Be3Te2I2 (space group P-4m2) was studied in r2SCAN+rVV10, where its mass density equals 4.83 g/cc, its formation energy with respect to competing phases equals 14 meV/atom and its energy of cohesion equals 3.32 eV per atom.
β-palladium monohydride was studied in r2SCAN+rVV10, where its mass density equals 10.46 g/cc, its formation energy with respect to competing phases equals 38 meV/atom, its energy of cohesion equals 3.47 eV per atom and its electronic density of states at the Fermi level N(E_F) equals 0.22 per eV per atom. Measurements on it find a cohesive energy of 3.29 eV per atom.
Within r2SCAN+rVV10, Na2In2SnO6 (space group C2/m, no. 12) is found to have a mass density of 5.59 g/cc, a formation energy with respect to competing phases of 48 meV/atom and an energy of cohesion of 4.46 eV per atom.
Within DFT-r2SCAN, Rb2ZrO3 (space group Cmcm) is found to have a mass density of 4.06 g/cc, a formation energy with respect to competing phases of 113 meV/atom and an energy of cohesion of 5.17 eV per atom.
Within DFT-r2SCAN, CsCl-type LaAg (space group Pm-3m, no. 221) is found to have a mass density of 7.37 g/cc, a formation energy with respect to competing phases of 7 meV/atom, an energy of cohesion of 3.66 eV per atom and an electronic density of states at the Fermi level N(E_F) of 0.74 per eV per atom.
Cs2GeCl6 (space group Fm-3m) was studied in vdW-DF-cx, where its mass density equals 3.46 g/cc and its formation energy with respect to competing phases equals -69 meV/atom. In experiments on Cs2GeCl6 (Fm-3m), the density is 3.45 g/cm³ ((NH4)2PtCl6 type, single crystal).
Ca2MgH6 (space group I4/mmm, no. 139) was studied in DFT-r2SCAN, where its mass density equals 1.86 g/cc and its energy of cohesion equals 2.69 eV per atom.
Within DFT-r2SCAN, Th2N2Se (space group P-3m1) is found to have a mass density of 9.32 g/cc, a formation energy with respect to competing phases of -305 meV/atom and an energy of cohesion of 7.00 eV per atom. Experiment gives Th2N2Se (P-3m1) a density of 9.43 g/cm³ (Ce2O2S type, X-ray density, X-ray diffraction).
Within r2SCAN+rVV10, Sr2TeF2 (space group I4/mmm, no. 139) is found to have a mass density of 5.04 g/cc, a formation energy with respect to competing phases of 4 meV/atom and an energy of cohesion of 5.01 eV per atom.
Sr4Ti3GeO12 (space group Im-3m, no. 229) was studied in DFT-r2SCAN, where its mass density equals 5.39 g/cc, its formation energy with respect to competing phases equals 6 meV/atom and its energy of cohesion equals 6.17 eV per atom.
B1 columbium carbide was studied in DFT-r2SCAN, where its mass density equals 7.74 g/cc, its formation energy with respect to competing phases equals 5 meV/atom, its energy of cohesion equals 7.66 eV per atom and its electronic density of states at the Fermi level N(E_F) equals 0.35 per eV per atom. As measured, it has a density of 7.82 g/cm³ (cubic, 298 K) and a cohesive energy of 384 kcal/mol.
Rh3Cd2Ge (space group Cmmm, no. 65) was studied in DFT-r2SCAN, where its mass density equals 10.87 g/cc, its formation energy with respect to competing phases equals -22 meV/atom, its energy of cohesion equals 4.07 eV per atom and its electronic density of states at the Fermi level N(E_F) equals 0.29 per eV per atom.
Within DFT-PBE, ThNi5 (space group P6/mmm) is found to have a mass density of 10.31 g/cc, a formation energy with respect to competing phases of -48 meV/atom, an energy of cohesion of 5.42 eV per atom and an electronic density of states at the Fermi level N(E_F) of 1.01 per eV per atom.
Ba2Sr2Mo3O10 (space group I4/mmm) was studied in r2SCAN+rVV10, where its mass density equals 6.45 g/cc, its energy of cohesion equals 5.98 eV per atom and its electronic density of states at the Fermi level N(E_F) equals 0.291 per eV per atom.
Within r2SCAN+rVV10, Ba2CaB6O12 (space group R-3) is found to have a mass density of 3.72 g/cc, a formation energy with respect to competing phases of 8 meV/atom and an energy of cohesion of 6.70 eV per atom.
Within DFT-r2SCAN, RbLaPt4 (space group R-3m, no. 166) is found to have a mass density of 13.54 g/cc, a formation energy with respect to competing phases of 21 meV/atom, an energy of cohesion of 5.30 eV per atom and an electronic density of states at the Fermi level N(E_F) of 0.51 per eV per atom.